Simulation summary

With revTPSS, we obtain for Mg2Y in No. 139 an electronic density of states near the Fermi level (within about 0.2 eV) of 0.968 states/eV per atom and a Fermi velocity averaged over the Fermi surface of 4.158 10⁵ m/s.
Calculations on Ni5SbTe2 in No. 139 (at 4 GPa) with LDA (VWN) yield an electronic density of states near the Fermi level (within about 0.2 eV) of 0.702 states/eV per atom.
Calculations on Ti3Al in No. 139 with rSCAN yield an electronic density of states near the Fermi level (within about 0.2 eV) of 0.953 states/eV per atom and a Fermi velocity averaged over the Fermi surface of 2.314 10⁵ m/s.
Calculations on CaHf2Pt3 in No. 123 with r2SCAN meta-GGA yield an electronic density of states near the Fermi level (within about 0.2 eV) of 0.545 states/eV per atom, a direction-averaged Drude plasma frequency of 5.157 eV, a basal-plane Drude plasma energy ħω_p of 5.808 eV, an intraband plasma frequency ωp (E ∥ c) of 3.506 eV, an orientationally averaged ρλ figure of merit of 11.63 10⁻¹⁶ Ω m² and a resistivity–mean free path product in the basal plane of 9.607 10⁻¹⁶ Ω m².